Computed values

We ran r²SCAN+rVV10 on AgOF₂ (C2, No. 5) and found that its dE_g/dP is 156 meV/GPa, its theoretical V(dE_g/dV) is -1.83 eV, its theoretical direct band gap deformation potential ∂E_g,dir/∂ln V is -1.88 eV, its logarithmic volume derivative of the magnetic moment is 0.08 and its hydrostatic bulk modulus is 11.8 GPa. We ran r²SCAN+rVV10 on Rb₂Cr₂US₆ (C2/m, No. 12) and found that its size of the spin moment per chromium atom with spin-orbit interaction included is 2.83 Bohr magnetons, its size of the spin moment per uranium atom with spin-orbit interaction included is 1.74 Bohr magnetons and its total spin moment (SOC included) is 7.88 μB per formula unit. We ran r2SCAN on Nb₂CoPt₉ (P4/mmm, No. 123) and found that its average Bader volume of Nb is 11.5 Å³, its average Bader volume of Co is 10.4 Å³ and its average Bader volume of Pt is 16.7 Å³. We ran r2SCAN on EuRuTeO₆ (P-31c, No. 163) and found that its average net Bader charge per Eu atom is 2.01 e, its average net Bader charge per Ru atom is 1.75 e, its average net Bader charge per Te atom is 3.29 e and its average net Bader charge per O atom is -1.18 e.